First-principles data

r²SCAN gives CuZr2Si4 (Cmcm) an unscreened Drude ħω_p of 3.36 eV, a smallest principal Drude plasma energy ħω_p of 2.11 eV, a lowest plasmon energy of 18.38 eV, a percentage of solar radiation absorbed by an opaque slab of 45 %, a luminous transmittance of a 10 nm thick film of 20 % and a width of the photon-energy range with hyperbolic dispersion of 0.00 eV.

r²SCAN predicts that Ga2Pd5YLa (P4/mmm) has an unscreened Drude ħω_p of 4.24 eV, a smallest principal Drude plasma energy ħω_p of 3.89 eV, a lowest plasmon energy of 11.20 eV, a negative of the ratio of the real to the imaginary part of the permittivity at 633 nm of 0.21, a percentage of solar radiation absorbed by an opaque slab of 42 % and a luminous transmittance of a 10 nm thick film of 29 %.

r2SCAN+rVV10 gives La4SbS3 (Pmmm) an unscreened Drude ħω_p of 4.20 eV, a smallest principal Drude plasma energy ħω_p of 3.29 eV, a lowest plasmon energy of 11.35 eV, a percentage of solar radiation absorbed by an opaque slab of 54 %, a luminous transmittance of a 10 nm thick film of 67 % and a width of the photon-energy range with hyperbolic dispersion of 0.00 eV.

r²SCAN predicts that ordered MgIn0.25Ga3.75 (P4/mmm) has an unscreened Drude ħω_p of 8.53 eV, a smallest principal Drude plasma energy ħω_p of 7.88 eV, a lowest plasmon energy of 13.46 eV, a negative of the ratio of the real to the imaginary part of the permittivity at 633 nm of 2.4, a percentage of solar radiation absorbed by an opaque slab of 10 % and a luminous transmittance of a 10 nm thick film of 10 %.

r²SCAN gives BiAgPt4 (F-43m) an unscreened Drude ħω_p of 4.53 eV, a negative of the ratio of the real to the imaginary part of the permittivity at 633 nm of 0.29, a percentage of solar radiation absorbed by an opaque slab of 36 %, a luminous transmittance of a 10 nm thick film of 19 % and an average imaginary part of the interband relative permittivity (800–2500 nm) of 43.

r²SCAN gives Pt5SrGe3 (Cmcm) an unscreened Drude ħω_p of 3.15 eV, a smallest principal Drude plasma energy ħω_p of 2.40 eV, a lowest plasmon energy of 14.20 eV, a negative of the ratio of the real to the imaginary part of the permittivity at 633 nm of 0.01, a percentage of solar radiation absorbed by an opaque slab of 46 % and a luminous transmittance of a 10 nm thick film of 27 %.

r²SCAN gives MgNaRb2F6 (Fm-3m) an unscreened Drude ħω_p of 1.04 eV, a lowest plasmon energy of 1.04 eV, an extent of the optically clear region above the plasmon energy of 10.18 eV, a percentage of solar radiation absorbed by an opaque slab of 91 %, a luminous transmittance of a 10 nm thick film of 100 % and an average imaginary part of the interband relative permittivity (800–2500 nm) of 0.69.

r²SCAN gives AgCu7 (P-1) an unscreened Drude ħω_p of 8.80 eV, a smallest principal Drude plasma energy ħω_p of 8.61 eV, a lowest plasmon energy of 9.47 eV, a negative of the ratio of the real to the imaginary part of the permittivity at 633 nm of 1.3, a percentage of solar radiation absorbed by an opaque slab of 19 % and a luminous transmittance of a 10 nm thick film of 41 %.